{"compound": "half-Heusler YAuSn", "method": "r2SCAN", "ρ [g/cc]": 8.95, "formation energy with respect to competing phases [meV/atom]": -176, "atomisation energy per atom [eV/atom]": 4.56}
{"compound": "RuTa4Te4", "space_group": "Ibam, #72", "method": "r2SCAN", "heat of formation [eV/atom]": -0.39}
{"compound": "Ag8PbMg16CdGa6S32", "space_group": "P1, #1", "system": "(101) surface", "method": "r2SCAN", "remark": "may be polar", "specific surface energy [J m⁻²]": 0.59}
{"compound": "HfGa2Al", "space_group": "I4/mmm, #139", "system": "(100) surface", "method": "r2SCAN", "vacuum work function [eV]": 4.09}
{"compound": "Y32RhBi15Sb16", "space_group": "Pm-3m, #221", "system": "(100) surface", "method": "RPBE", "E_ads(N) from RPBE [eV]": -1.34}
{"compound": "La2WMoO6", "space_group": "P21/c", "system": "neutral Mo vacancy, Mo-rich", "method": "r²SCAN+U", "formation enthalpy [eV]": 0.60}
{"compound": "Zr4Mn3Fe3Ni2", "space_group": "C2/m, #12", "method": "r2SCAN", "net magnetization [Bohr magnetons per atom]": 1.06}
{"compound": "CsAlAs4", "space_group": "Pnma, #62", "system": "(103) surface", "method": "r2SCAN", "specific surface energy [J m⁻²]": 0.57}